{"formula": "AsFBr2 → AsBr2 + F (gas phase)", "xc": "PBE0-D3(BJ)//ωB97X-D3(BJ)", "remark": "not checked against measurements", "bond cleavage energy at 0 K [eV]": 4.29}
{"formula": "gas-phase dissociation C5Me5H → C9H13 (SMILES CC1=C(C)C(C)=C(C)[CH]1) + CH3", "case": "parent molecule: pentamethylcyclopentadiene", "xc": "r2SCAN-D4//ωB97X-D3(BJ)", "remark": "not checked against measurements", "bond cleavage energy at 0 K [eV]": 2.48}
{"formula": "reaction IrBr(CO)2(g) → IrBr(CO)(g) + CO(g)", "xc": "PBE0-D3(BJ)//ωB97X-D3(BJ)", "remark": "not checked against measurements; includes a large, rough spin-orbit shift", "bond cleavage energy at 0 K [eV]": 2.68}
{"formula": "gas-phase dissociation tBuI → CH3CICH3 + CH3", "case": "parent molecule: tert-butyl iodide", "xc": "r2SCAN-D4//ωB97X-D3(BJ)", "remark": "not checked against measurements", "bond cleavage energy at 0 K [eV]": 3.27}
{"formula": "reaction Rh(CO)(NH3)(g) → Rh(NH3)(g) + CO(g)", "xc": "CCSD(T)//ωB97X-D3(BJ)", "remark": "not checked against measurements; spin-contaminated", "bond cleavage energy at 0 K [eV]": 2.74}
{"formula": "gas-phase dissociation Hf(MeCp)(NMe2) → Hf(MeCp) + NMe2", "xc": "r2SCAN-D4//ωB97X-D3(BJ)", "remark": "not checked against measurements; a ground state's spin is unsure", "bond cleavage energy at 0 K [eV]": 3.75}
{"formula": "gas-phase dissociation HNMe2 → NMe2 + H", "case": "parent molecule: dimethylamine", "xc": "PBE0-D3(BJ)//ωB97X-D3(BJ)", "remark": "not checked against measurements", "bond cleavage energy at 0 K [eV]": 3.78}
{"formula": "reaction SiF3(SH)(g) → SiF3(g) + SH(g)", "xc": "B2GP-PLYP-D3(BJ)//ωB97X-D3(BJ)", "remark": "not checked against measurements", "bond cleavage energy at 0 K [eV]": 4.05}
{"formula": "CHClI2 → CClI2 + H (gas phase)", "xc": "CCSD(T)//ωB97X-D3(BJ)", "remark": "not checked against measurements", "bond cleavage energy at 0 K [eV]": 3.88}
{"formula": "MgHCl → MgH + Cl (gas phase)", "xc": "CCSD(T)//ωB97X-D3(BJ)", "remark": "not checked against measurements", "bond cleavage energy at 0 K [eV]": 4.89}
{"formula": "reaction Se(OH)2(g) → Se(OH)(g) + OH(g)", "xc": "r2SCAN-D4//ωB97X-D3(BJ)", "remark": "not checked against measurements", "bond cleavage energy at 0 K [eV]": 2.80}
{"formula": "the gas-phase dissociation Ru(CO)2(PF3) → Ru(CO)(PF3) + CO", "xc": "ωB97M-V//ωB97X-D3(BJ)", "remark": "not checked against measurements; a ground state's spin is unsure", "bond cleavage energy at 0 K [eV]": 1.55}